Crystal, Symmetry, Method, net magnetization [μB/atom]
Pt4Th3, "I-43d, No. 220", r2SCAN, 0.0